Crystal; Space group; System; Functional; Remark; Result
germanium(II) telluride (GeTe); R3m, rhombohedral; polar rhombohedral structure, in hydrostatic tension; DFT-PBEsol; "not checked against measurements; the functionals may not fail in the same way"; "first-peak true stress of the perfect crystal under hydrostatic tensile loading 3.98 GPa; nominal mean linear strain at the stress peak 6.7 %"
molybdenum (Mo); Im-3m, cubic; Ni_Mo-C_i pair, supercell size: 108 sites; PBEsol on rescaled r2SCAN geometries; "not checked against measurements; the interaction reaches far, so further shells and periodic images may matter"; Eb of the most stable configuration found (Eb > 0 for attraction) 1.162 eV
a-In–Ga–Zn–O with cation ratio In:Ga:Zn = 2:1:3; -; "O atom (bonded to 1 In, 1 Ga and 2 Zn; 3.23 Å from the defect) at interstitial H (charge -1; as a hydroxyl; nearest metals Zn at 2.4 Å, Ga at 2.5 Å, Ga at 2.5 Å, Ga at 2.6 Å and Zn at 3.3 Å)"; DFT (r2SCAN); "not checked against measurements; a learned potential made the glass; metals trap two of the electrons, and in HSE06 such forms are almost never as stable as charge +1; includes a lasting rearrangement of the glass; without the cell's charged background, about 0.2 eV higher per unit of positive charge; with the core hole its sign may differ"; "initial-state chemical shift of the O 1s binding energy from its mean in the defect-free film 0.07 eV; O 1s binding energy shift without final-state effects, relative to the same atom in the absence of the defect -0.04 eV"
hexagonal lanthanum sesquioxide; -; Co_{La} center, charge 0, spin 2, about Cs symmetry, nucleus: O with 1 Co at 1.83 Å and 3 La at 2.54 to 2.61 Å, 1.83 Å from the atom with the most spin, mean of 2 alike; hybrid DFT (HSE06); -; net p-electron spin within the atom's projector augmented-wave sphere 0.217 electrons
the gas-phase protolysis WH(O)Cl3 + H2 → WH2(O)Cl2 + HCl; -; -; ωB97M-V//ωB97X-D3(BJ) (ωB97X-V for some structures); -; "transmission coefficient κ (Eckart tunneling, highest TS, 100 °C) 1.4; transmission coefficient κ (Eckart tunneling, highest TS, 200 °C) 1.2; transmission coefficient κ (Eckart tunneling, highest TS, 300 °C) 1.1; transmission coefficient κ (Eckart tunneling, highest TS, 400 °C) 1.1"
short-circuited Pd/PbZr0.5Ti0.5O3/Pd heterostructure (tetragonal P4mm film, all layers (001)-oriented); -; 16 cation planes thick, ending in (Zr,Ti)O2 below and PbO above, ordered alloy, fcc Pd strained to fit the film, single domain, polarized toward the top interface, planes counted from the interface that the polarization points away from; r2SCAN+rVV10; not checked against measurements; "local cation–anion polar displacement normal to the interface at cation plane 13 0.37 Å; local cation–anion polar displacement normal to the interface at cation plane 14 0.50 Å; local cation–anion polar displacement normal to the interface at cation plane 15 0.37 Å; local cation–anion polar displacement normal to the interface at cation plane 16 0.56 Å"
ZrN(100) surface carrying 9.5 adsorbed bromine atoms per nm², with no adsorbates beforehand; -; reaction Br(g) → Br(surface), 0.84 nm^2 surface supercell; r2SCAN+rVV10; not checked against measurements; mean energy of reaction for building up this coverage from zero -3.62 eV
a-Al2O3 with F (reconstructed); -; one impact of a neutral 25 eV H atom, normal incidence, impact parameter 1.32 Å to F (0.7 Å above the top) and 1.45 Å to Al (0.5 Å below the top), slab at 0 K; r2SCAN molecular dynamics; "one trajectory, not a mean; a learned potential made the glass"; maximum E_recoil over all F atoms of the slab 0.03 eV